Calculated properties

When Re1 Si3 Ta4 (I4/mcm) is calculated with DFT-r2SCAN, the mass per unit volume is 13.56 g/cm3, the E_hull (compound itself excluded from the hull) is 50 meV per atom, the atomisation energy per atom is 7.24 eV atom⁻¹ and the Fermi-level density of states is 0.62 per eV per atom.
When Co1 O2 Rb1 (I-42d) (transition: Néel) is calculated with r²SCAN+U fit to orders, Monte Carlo, the Néel temperature from energy mapping is 666 K.
When Ac1 K1 Te2 (R-3m) is calculated with DFT-PBEsol, the net magnetic moment μ is 0.0 μ_B/atom.
We ran r²SCAN+U on Ag3NiF6 (P4/mmm) and found that its max. atomic moment is 1.71 μ_B, its magnetisation μ_0M is 0.00 T and its E(lowest non-FM order) − E(FM) is -76 meV per magnetic atom.